compound  space group  method  remark  result
TiVMn₂  P4/mmm  r2SCAN  -  field gradient Vzz (Ti) -0.06 ×10²¹ V/m²; field gradient's asymmetry (Ti) 0.00; quadrupole coupling size (Ti) 0.351 MHz; highest NQR line (Ti) 0.075 MHz; field gradient Vzz (V) -0.66 ×10²¹ V/m²; field gradient's asymmetry (V) 0.00
Mn3CrO6  R-3  r2SCAN+U  -  mean electron effective mass 2.80 m_e
PbTe₂  Pa3̄  r2SCAN+rVV10 shifted to the HSE06 gap  -  direct absorption at 589 nm 22 per μm; efficiency of an ideal solar cell 0.5 μm thick by direct absorption 13.0 %
NbMnNi₆  P4/mmm  r2SCAN  -  magnetisation 0.64 T; spin polarisation at Fermi level -52 %
RbAu₂F₇  C2/c  r2SCAN  -  volume 17 Å³/atom
Pr2GeBr2  P-3m1  HSE06  4f levels left out  theoretical least direct gap 0.72 eV
Ti2VSb  P42/mmc  r2SCAN  -  largest spin moment within a sphere 1.79 μB
Ba₃LuSb₃  C2/c  r2SCAN+rVV10  -  band centre from the valence band top (filled shells, Sb 5s) -8.50 eV; electrons per atom (filled shells, Sb 5p) 4.6; band centre from the valence band top (filled shells, Sb 5p) -1.66 eV
Tl3InCr2Se6  C2/m  r2SCAN+rVV10  -  states at the Fermi level 0.047 per eV per atom
FePd₃As₂  C2/m  r2SCAN  -  density 9.46 g/cm³
Cs₅BrF₄  C2/m  r2SCAN+rVV10  -  electrons per atom (filled shells, Cs 5p) 5.9; band centre from the valence band top (filled shells, Cs 5p) -6.32 eV; electrons per atom (filled shells, Br 4p) 5.8; band centre from the valence band top (filled shells, Br 4p) -0.42 eV; electrons per atom (filled shells, F 2p) 5.8; band centre from the valence band top (filled shells, F 2p) -1.31 eV
A-site-ordered perovskite YCu₃Mn₄O₁₂  Im3̄  r2SCAN+U  -  field gradient's asymmetry (Mn) 0.00; quadrupole coupling size (Mn) 10.1 MHz; highest NQR line (Mn) 3.03 MHz; field gradient Vzz (O) -7.93 ×10²¹ V/m²; field gradient's asymmetry (O) 0.89; quadrupole coupling size (O) 4.91 MHz